First-principles data

| Crystal | Symmetry | System | Theory | Remark | Surface energy σ [J/m2] |
|---|---|---|---|---|---|
| TaSiC₂(112̄0) slab | No. 156 | 8.0 Å thick film | LDA | doubtful: it includes the strain energy of another functional's geometry | 2.31 |
| Hg₂Zn₃S₄Se(010) slab | No. 44 | 4.0 Å thick film | PET-MAD-S 1.6 (machine-learned potential) | - | 0.31 |